Calculated properties

Formula & Case & Method & Remark & Result \\
\hline
ZB AsGa & Au atom occupying a Ga lattice site, charge 0, spin 1, about C3v symmetry, nucleus: As with 4 Ga at 2.45 to 2.47 Å, 6.19 Å from the atom with the most spin, mean of 6 alike & PBEsol on HSE06 geometries & the ground state is unsure; sensitive to the k-mesh; rough, as it's sensitive to the k-mesh; the sign means little, as η is near 1 & quadrupole coupling eQVzz/h of ⁷⁵As 6.38 MHz \\
non-crystalline Al$_2$O$_3$ carrying 7.2 fluorine atoms per nm² of surface & surface Al atom (bonded to F and 4 O, and to Cl of the adsorbate; 1.9 Å below the adsorbate-free surface's top heavy atom) beside intact adsorbed Cl2, areal coverage of 0.90 per square nanometer & PBEsol ΔSCF on r2SCAN+rVV10 geometries & its lab check passed, but had no case like this; one small patch, and a learned potential made the glass; the surface is metastable, as it has a lower form; its calibration, in a metal, may not carry over & core-level Al 2p3/2 binding energy (from the vacuum level of the adsorbate-free surface, calibrated to one measured line) 81.59 eV \\
yttrium aluminum garnet (Al$_5$O$_{12}$Y$_3$) & Ag atom occupying an Al lattice site, lattice site of multiplicity 16 and Wyckoff letter a, bonded to 6 O, bond lengths averaging 1.92 Å & DD-RSH-CAM & less sure for a partly filled d or f shell; the host's gap may be too wide & transition level above valence band (+2/+1) 1.49 eV; transition level below conduction band (+2/+1) 6.58 eV; transition level above valence band (+1/0) 1.96 eV; transition level below conduction band (+1/0) 6.12 eV; transition level above valence band (0/-1) 3.47 eV; transition level below conduction band (0/-1) 4.61 eV \\
amorphous 2:1:3 indium-gallium-zinc oxide & O atom (neighbours Zn at 1.94 Å (which has 5 O), Zn at 1.95 Å (4 O), Zn at 1.98 Å (4 O), Ga at 2.24 Å (5 O)), no defects, quench #5, broadening = 1 eV, energy calibrated to expt. ZnO peak & r2SCAN with a full core hole & not checked against measurements; a learned potential made the glass & peak cross-section of the O K-edge absorption (1st of 2 peaks) 1.35 Mb; peak cross-section of the O K-edge absorption (2nd of 2 peaks) 0.55 Mb \\
amorphous In-Zn oxide (In:Zn = 2:1) & O atom (bonded to 3 In and 1 Zn; 2.31 Å from the defect) at an O vacancy holding two H (charge 0; as two H on metals; the missing O was bonded to 4 In; nearest metals In at 1.9 Å, In at 2.1 Å, In at 2.4 Å, In at 2.6 Å and In at 3.4 Å) & HSE06 on r2SCAN geometries & such values missed their lab check; a learned potential made the glass & quadrupole coupling C_Q of ¹⁷O 3.36 MHz \\
Al(111)/w-Al$_{0.67}$Sc$_{0.33}$N(0001)/Al(111) capacitor in short circuit & 8 cation planes thick, ordered alloy with zigzag chains of the rarer cation, fcc Al strained to fit the film, abrupt single-domain model, polarized from bottom to top, with one N vacancy in the layer of cation plane 7 from the bottom, one per 55 Å², neutral cell, planes counted from the interface that the polarization points away from & r2SCAN+rVV10 & not checked against measurements; an electrode reconstructed & mean cation Bader charge in cation plane 7 1.98 e; mean cation Bader charge in cation plane 8 2.01 e \\
aqueous cleavage of the Ga-O bond of Ga(OH)2(H2O)-OZn(OH)(H2O)2 (a cluster model of an oxide of In, Ga, Zn or Sn, such as IGZO or ITO) by H2O2 (keeping its O-O bond) & 3 added explicit waters, c(etchant) = 1 mol/L, via initial addition of the new group to the metal & ωB97M-V/SMD//B3LYP-D4 & this method missed its lab check; includes the metal's uptake of water; the metal may hold too few waters; forms with a further bridge, which can be much lower, were left out & electronic energy of the first transition state relative to the separated reactants (Ga-O forms and H transfer) -55.8 kJ/mol; electronic energy of the second transition state relative to the separated reactants (Ga-O breaks) -32.3 kJ/mol \\
the gas-phase dissociative ionization e⁻ + Sb(NMe2)3 → Sb(NMe2)2 + NMe2⁺ (rearranged) + 2 e⁻ & - & CCSD(T)//ωB97X-D3(BJ) & not checked against measurements & thermochemical threshold energy at 0 K 8.17 eV \\
Al(C$_2$H$_5$)$_3$ adsorbed on the Al-terminated RuAl(100) surface pre-covered by 11.2 F nm⁻² & A = 1.07 nm² & rev-vdW-DF2 & this method missed its lab check on clean surfaces; the layer rearranges into a higher form than its reference, and a lower one may exist; it may split as it lands & adsorption energy (negative if bound) -1.48 eV \\
otherwise H-passivated Si(001)-2×1 surface & reaction SiH3Cl(g) → SiH2Cl* + H* (dissociative adsorption) at neighbouring atoms of two dimers in one row (bare Si and bare Si), surface supercell of 2.36 nm² & HSE06-D3(BJ)//r2SCAN+rVV10 & r2SCAN+rVV10 missed its lab check on barriers; a barrierless path may exist & activation barrier (from the adsorbed state) 0.03 eV; transition-state energy (relative to the separated reactants) -0.46 eV; reverse barrier 2.22 eV; overall barrier (largest rise from any state to a later one) 0.03 eV \\
amorphous In-Ga-Zn oxide (In:Ga:Zn = 2:3:1) & O atom (neighbours Ga at 1.85 Å (which has 4 O), Ga at 1.86 Å (4 O), In at 2.13 Å (5 O); 3.92 Å from the defect) at an O vacancy (charge 0; the missing O was bonded to 1 In and 3 Ga; nearest metals In at 1.8 Å, Ga at 2.0 Å, Ga at 2.3 Å, Ga at 2.3 Å and Zn at 3.5 Å) & r2SCAN with a full core hole & such values missed their lab check; a learned potential made the glass & shift of the onset of the O K-edge absorption (relative to the same atom without the defect) 0.19 eV; shift of the centroid of the O K-edge absorption (relative to the same atom without the defect) -0.27 eV \\
amorphous InGaZnO4 with 6.9 OH per nm² & surface O atom (bonded to Ga and Zn, and to Ta of the adsorbate; 0.9 Å below the adsorbate-free surface's top heavy atom) beside the adsorbed product of the step O-Ta(NtBu)(NEt2)2* + H2O → O-Ta(NtBu)(NEt2)(OH)* + HNEt2 (earlier: Ta(NtBu)(NEt2)3 binds at O-H and loses NEt2 as HNEt2), coverage 0.86 per nm² & r2SCAN+rVV10 & one small patch, and a learned potential made the glass; the surface is metastable, as it has a lower form; the product may have lower forms & bond length O-Ga 1.80 Å; bond length O-Zn 1.85 Å; bond length O-Ta (to the adsorbate) 2.21 Å \\
O vacancy near the interface between amorphous Al$_2$O$_3$ and monolayer MoS$_2$, Al$_2$O$_3$ on top & z = 6.2 Å into a-Al$_2$O$_3$ (z = 0 at interface 1), bonding neighbors: 3 Al & HISS & one site in one model; shallow levels aren't counted; a nearby site is lower; a lower state of another sort isn't counted; includes a wider rearrangement of the stack; a lower structure may be missing & stable charge across the gap of monolayer MoS2 2 e \\
amorphous ternary oxide containing indium and gallium in a mole ratio of 1 to 1 & In atom (bonded to 5 O at 2.09 to 2.21 Å), defect-free, melt-quenched sample 5 & HSE06 on r2SCAN geometries & such values missed their lab check, which had only other elements; a learned potential made the glass & quadrupole coupling C_Q of ¹¹⁵In 88 MHz \\
hydroxyl-covered m-HfO$_2$(-111) with terminal OH at 2.3/nm², bridging OH at 2.3/nm² and H$_2$O at 2.3/nm² & Br atom (bonded to Hf of the surface; accepting 2 H bonds from O) of reacted HBr (split into Br (on Hf) and H (on O)), areal coverage of 0.76 per square nanometer & PBEsol ΔSCF on r2SCAN+rVV10 geometries & its lab check passed, but had no case like this; other products may be lower & core-level Br 3d5/2 binding energy (from the vacuum level of the adsorbate-free surface, calibrated to one measured line) 73.38 eV \\
amorphous Si$_{44}$O$_{66}$ cell representing SiOₓ at x = 1.5 & one triplet O2 molecule, at one cell's bottleneck, in a ring of 7 Si and 7 O atoms, centred 2.32 Å from the nearest atom of the undisturbed glass, closest contact O to O 2.50 Å & PBE0-D3(BJ) on r2SCAN+rVV10 geometries & not checked against measurements; the glass is a bond-switching model; the search can miss sites where the gas takes an electron or reacts & barrier to permeation (highest point of the easiest path through the glass, relative to the free gas) 0.79 eV; barrier to diffusion (highest point of the easiest path through the glass, relative to the lowest site) 0.99 eV \\